Calculated properties

- titanium disilicide (TiSi<sub>2</sub>) (space group Fddd), suspended 0.81 nm diameter [010]-oriented nanowire, with a the shortest axis and c the longest, 30 atoms per repeat, as Ti10Si20, 300 K, current along the wire: RPBE on rescaled r2SCAN geometries (remark: not checked against measurements; partly reconstructed from the ideal cut; functionals differ widely on its moments; very sensitive to the Fermi level) ballistic Landauer conductance at μ − E<sub>F</sub> = -0.2 eV 2.13 G₀, ballistic Landauer conductance at μ − E<sub>F</sub> = -0.1 eV 2.22 G₀, ballistic Landauer conductance at μ − E<sub>F</sub> = +0.1 eV 2.51 G₀, ballistic Landauer conductance at μ − E<sub>F</sub> = +0.2 eV 2.58 G₀
- ZB Al<sub>0.83</sub>Sc<sub>0.17</sub>N containing 4.17% gadolinium (cation basis), stress-free, one quasi-random Al38Sc8Gd2N48 cell: DFT (PBEsol) (remark: not checked against measurements) lattice parameter a 4.492 Å
- decomposition of surface-bound Al(C<sub>2</sub>H<sub>5</sub>)<sub>3</sub>F to surface-bound Al(C<sub>2</sub>H<sub>5</sub>)<sub>2</sub>F and C<sub>2</sub>H<sub>5</sub> on aluminum-terminated Al<sub>3</sub>Ta(110): optB88-vdW//rev-vdW-DF2 (remark: this method puts whole depositions too far uphill) ΔE of reaction with adsorbates at infinite separation -0.31 eV
- oxygen as an interstitial impurity at the asymmetric 35.4° Σ27 boundary (1 -4 1)∥(-11 -4 5) of bcc molybdenum, site ranked 18 of 87 from the most stable by a learned potential, 0.79 solute atoms per nm²: r2SCAN + Landauer transport (remark: this method missed its lab check on pure metals' clean boundaries; the solute changed the boundary's structure) solute-induced increase in specific grain boundary resistance 0.114 fΩ m², RA 1.06 fΩ m², mean probability of electron backscattering into the (1 -4 1) grain for incidence from that grain 56.7 %, mean probability of electron backscattering into the (-11 -4 5) grain for incidence from that grain 56.0 %, Landauer conductance per unit area 0.5323 ×10¹⁵ S/m²
- wurtzite-structure ZnO containing 16.7 at.% lithium and 16.7 at.% boron relative to total cations, stress-free, one quasi-random Zn32Li8B8O48 cell, uniform polarization reversal through the layered hexagonal structure: DFT (PBEsol) (remark: not checked against measurements) transition-state energy for polarization switching, relative to the initial polar state 153.7 meV per formula unit, ΔE between final and initial polarization states, E<sub>final</sub> − E<sub>initial</sub>, with dopants kept on their original sites 14.3 meV per formula unit, ½ΔP on switching, c-axis component 90.0 μC/cm²
- elementary step CH<sub>4</sub>* → CH<sub>3</sub>* + H* on β-Mo<sub>2</sub>N(001) (Mo/N termination): rev-vdW-DF2 (remark: this method missed its lab check) activation barrier relative to the adsorbed reactant 0.75 eV, transition-state energy referenced to the vapor-phase reactant 0.54 eV
- self-trapped-hole peroxide state (q = +2) in a-In-Ga-Zn-O with In:Ga:Zn = 2:3:1, charge +2, as a peroxide ion, with O bonded to Ga at 1.91 Å, Zn at 2.13 Å, and O bonded to Zn at 1.98 Å, In at 2.18 Å: r2SCAN meta-GGA (remark: a learned potential made the glass; the holes would rather be in the valence band) O–O bond length 1.484 Å, highest harmonic vibrational frequency of the defect atoms (host fixed) 863 cm-1, average Bader charge of those O atoms -0.71 e
- clean CoSi<sub>2</sub>(111) surface with Si–Co–Si trilayer termination, C atom (in C3H9Si; bonded to 3 H and Si; one of 3 alike) of reacted SiHMe3 (split into C3H9Si (on Co) and H (on Co and Si)), coverage 0.91 per nm²: r2SCAN on r2SCAN+rVV10 geometries (remark: other products may be lower) Bader atomic charge q(C) in the electronic ground state -0.72 e, q<sub>Bader</sub>(C) with the core hole (hole charge included) -1.40 e, adsorbate's uptake of Bader electrons in response to core ionisation (overstates the charge transfer) 0.44